First-principles data

HgMg2Se2Te (Cm) / PET-OMat-S (machine-learned potential) (remark: without LO-TO splitting) / ω_max(Γ): 270 cm^-1
Ru2YP2 (P4/nmm) / PET-OMat-S (machine-learned potential) (remark: without LO-TO splitting) / ω_max(Γ): 402 cm^-1
Pb6Ru4Y (I-42m) / PET-OMat-S (machine-learned potential) (remark: without LO-TO splitting) / ω_max(Γ): 216 cm^-1
Zr4N2O5 (I4cm) / HISS (remark: without LO-TO splitting) / ω_max(Γ): 801 cm^-1
AgCsGeF6 (P312) / PET-MAD-S 1.6 (machine-learned potential) (remark: without LO-TO splitting) / ω_max(Γ): 600 cm^-1
Cu12Si5 (R32) / PET-OMat-S (machine-learned potential) (remark: without LO-TO splitting) / ω_max(Γ): 314 cm^-1
Sn4Ni5Cu3Zr4 (P-43m) / PET-OMat-S (machine-learned potential) (remark: without LO-TO splitting) / ω_max(Γ): 219 cm^-1
Ni3Rh3Al2 (Pmmm) / MACE-MPA-0 (machine-learned potential) (remark: without LO-TO splitting) / ω_max(Γ): 309 cm^-1